Computed values

## triclinic C12H16Cl2N2Si (space group P-1)
r2SCAN+rVV10 results
me* (DOS): 13 m0
conduction band effective density of states Nc at 300 K: 1.1e+21 cm⁻³
energy separation between the two lowest conduction bands: 0.22 eV
effective mass (holes): 4.6 m0
valence band DOS mass: 6.8 m0
effective density of states in the valence band at 300 K: 4.5e+20 cm⁻³

## orthorhombic La2SeS2 (space group Cmc2_1)
r2SCAN+rVV10 results
me* (DOS): 0.44 m0
conduction band effective density of states Nc at 300 K: 7.4e+18 cm⁻³
energy separation between the two lowest conduction bands: 0.99 eV
effective mass (holes): 0.87 m0
valence band DOS mass: 1.5 m0
effective density of states in the valence band at 300 K: 4.4e+19 cm⁻³

## orthorhombic InNaBr4 (space group P2_12_12_1)
r2SCAN+rVV10 results
me* (DOS): 0.45 m0
conduction band effective density of states Nc at 300 K: 7.7e+18 cm⁻³
energy separation between the two lowest conduction bands: 0.49 eV
effective mass (holes): 5.6 m0
valence band DOS mass: 9.0 m0
effective density of states in the valence band at 300 K: 6.8e+20 cm⁻³

## rhombohedral Lu2S3O12 (space group R-3c)
DFT (r2SCAN) results
me* (DOS): 0.57 m0
conduction band effective density of states Nc at 300 K: 1.1e+19 cm⁻³
energy separation between the two lowest conduction bands: 0.37 eV
effective mass (holes): 11 m0
valence band DOS mass: 9.5 m0
effective density of states in the valence band at 300 K: 7.3e+20 cm⁻³

## monoclinic BaSeS3 (space group P2_1/m)
r2SCAN+rVV10 results
me* (DOS): 0.50 m0
conduction band effective density of states Nc at 300 K: 8.8e+18 cm⁻³
energy separation between the two lowest conduction bands: 0.50 eV
effective mass (holes): 0.81 m0
valence band DOS mass: 1.6 m0
effective density of states in the valence band at 300 K: 5e+19 cm⁻³

## monoclinic WFrCl6 (space group C2/c)
r2SCAN+U+rVV10 results
me* (DOS): 6.7 m0
conduction band effective density of states Nc at 300 K: 4.4e+20 cm⁻³
energy separation to the next conduction band of the same spin: 0.02 eV
effective mass (holes): 8.1 m0
valence band DOS mass: 8.7 m0
effective density of states in the valence band at 300 K: 6.4e+20 cm⁻³

## monoclinic MoSrON2 (space group P2_1/c)
DFT (r2SCAN) results
me* (DOS): 1.6 m0
conduction band effective density of states Nc at 300 K: 5e+19 cm⁻³
energy separation between the two lowest conduction bands: 0.00 eV
effective mass (holes): 1.3 m0
valence band DOS mass: 1.3 m0
effective density of states in the valence band at 300 K: 3.9e+19 cm⁻³

## monoclinic RuLaBa2O6 (space group C2/m)
DFT (r2SCAN) results
me* (DOS): 1.8 m0
conduction band effective density of states Nc at 300 K: 6.1e+19 cm⁻³
energy separation to the next conduction band of the same spin: 0.41 eV
effective mass (holes): 2.8 m0
valence band DOS mass: 3.4 m0
effective density of states in the valence band at 300 K: 1.6e+20 cm⁻³

## C9H6O (space group P212121)
r2SCAN+rVV10 results
me* (DOS): 5.8 m0
conduction band effective density of states Nc at 300 K: 3.5e+20 cm⁻³
energy separation between the two lowest conduction bands: 0.00 eV
effective mass (holes): 1.6 m0
valence band DOS mass: 4.4 m0
effective density of states in the valence band at 300 K: 2.3e+20 cm⁻³

## trigonal MnBiLiBr6 (space group P-31c)
r2SCAN+U+rVV10 results
me* (DOS): 1.5 m0
conduction band effective density of states Nc at 300 K: 4.6e+19 cm⁻³
energy separation to the next conduction band of the same spin: 0.02 eV
effective mass (holes): 3.9 m0
valence band DOS mass: 12 m0
effective density of states in the valence band at 300 K: 9.8e+20 cm⁻³

## NaCu2PaCl8 (space group P-1)
r2SCAN+rVV10 results
me* (DOS): 30 m0
conduction band effective density of states Nc at 300 K: 4.1e+21 cm⁻³
energy separation between the two lowest conduction bands: 0.21 eV
effective mass (holes): 6.4 m0
effective hole mass in the layer plane: 7.2 m0
valence band DOS mass: 9.5 m0

## C26H32F2S2 (space group P-1)
r2SCAN+rVV10 results
me* (DOS): 5.6 m0
conduction band effective density of states Nc at 300 K: 3.4e+20 cm⁻³
energy separation between the two lowest conduction bands: 1.04 eV
effective mass (holes): 13 m0
valence band DOS mass: 12 m0
effective density of states in the valence band at 300 K: 1e+21 cm⁻³

## YF3 (space group P63/m)
DFT (r2SCAN) results
me* (DOS): 2.0 m0
conduction band effective density of states Nc at 300 K: 7e+19 cm⁻³
energy separation between the two lowest conduction bands: 0.16 eV
effective mass (holes): 3.8 m0
valence band DOS mass: 7.1 m0
effective density of states in the valence band at 300 K: 4.8e+20 cm⁻³

## tetragonal CuCa2O2I2 (space group I4/mmm)
r2SCAN+rVV10 results
me* (DOS): 2.3 m0
conduction band effective density of states Nc at 300 K: 8.9e+19 cm⁻³
energy separation to the next conduction band of the same spin: 3.21 eV
effective mass (holes): 0.70 m0
valence band DOS mass: 2.6 m0
effective density of states in the valence band at 300 K: 1e+20 cm⁻³

## orthorhombic NaZnMoO5H (space group Pnma)
DFT (r2SCAN) results
me* (DOS): 3.8 m0
conduction band effective density of states Nc at 300 K: 1.9e+20 cm⁻³
energy separation between the two lowest conduction bands: 0.00 eV
effective mass (holes): 2.9 m0
valence band DOS mass: 8.3 m0
effective density of states in the valence band at 300 K: 6e+20 cm⁻³

## Ca7CuPt2O12 (space group C2)
DFT (r2SCAN) results
me* (DOS): 7.1 m0
conduction band effective density of states Nc at 300 K: 4.8e+20 cm⁻³
energy separation to the next conduction band of the same spin: 1.49 eV
energy distance to the bottom of the conduction band of opposite spin: 1.54 eV
effective mass (holes): 3.8 m0
valence band DOS mass: 4.2 m0

## triclinic C14H16Cl2N2O6 (space group P-1)
r2SCAN+rVV10 results
me* (DOS): 13 m0
conduction band effective density of states Nc at 300 K: 1.2e+21 cm⁻³
energy separation between the two lowest conduction bands: 2.71 eV
effective mass (holes): 7.3 m0
valence band DOS mass: 9.2 m0
effective density of states in the valence band at 300 K: 6.9e+20 cm⁻³

## monoclinic TaAg3F8 (space group C2/c)
DFT (r2SCAN) results
me* (DOS): 0.59 m0
conduction band effective density of states Nc at 300 K: 1.1e+19 cm⁻³
energy separation between the two lowest conduction bands: 0.79 eV
effective mass (holes): 11 m0
valence band DOS mass: 10 m0
effective density of states in the valence band at 300 K: 8.4e+20 cm⁻³

## triclinic ReP2O7 (space group P-1)
DFT (r2SCAN) results
me* (DOS): 3.7 m0
conduction band effective density of states Nc at 300 K: 1.8e+20 cm⁻³
energy separation to the next conduction band of the same spin: 0.05 eV
effective mass (holes): 6.7 m0
valence band DOS mass: 9.3 m0
effective density of states in the valence band at 300 K: 7.1e+20 cm⁻³

## orthorhombic Ce5C2Br9 (space group Pnma)
r2SCAN+U results
me* (DOS): 25 m0
conduction band effective density of states Nc at 300 K: 3.2e+21 cm⁻³
energy separation to the next conduction band of the same spin: 0.00 eV
energy distance to the bottom of the conduction band of opposite spin: 0.00 eV
effective mass (holes): 5.3 m0
valence band DOS mass: 4.3 m0

## cubic PrNaCs2F6 (space group Fm-3m)
DFT (r2SCAN) results
me* (DOS): 0.47 m0
conduction band effective density of states Nc at 300 K: 8e+18 cm⁻³
energy separation between the two lowest conduction bands: 0.53 eV
effective mass (holes): 26 m0
valence band DOS mass: 44 m0
effective density of states in the valence band at 300 K: 7.3e+21 cm⁻³

## orthorhombic C2H5N3O4S2 (space group P2_12_12_1)
r2SCAN+rVV10 results
me* (DOS): 13 m0
conduction band effective density of states Nc at 300 K: 1.2e+21 cm⁻³
energy separation between the two lowest conduction bands: 0.00 eV
effective mass (holes): 9.5 m0
valence band DOS mass: 11 m0
effective density of states in the valence band at 300 K: 8.9e+20 cm⁻³

## Cs3Ag2UBr9 (space group P-3m1)
r2SCAN+U results
me* (DOS): 8.3 m0
conduction band effective density of states Nc at 300 K: 6e+20 cm⁻³
energy separation to the next conduction band of the same spin: 0.00 eV
effective mass (holes): 2.8 m0
valence band DOS mass: 3.8 m0
effective density of states in the valence band at 300 K: 1.9e+20 cm⁻³

## triclinic SrGa2P4O14 (space group P-1)
DFT (r2SCAN) results
me* (DOS): 0.51 m0
conduction band effective density of states Nc at 300 K: 9e+18 cm⁻³
energy separation between the two lowest conduction bands: 1.73 eV
effective mass (holes): 5.2 m0
valence band DOS mass: 6.8 m0
effective density of states in the valence band at 300 K: 4.4e+20 cm⁻³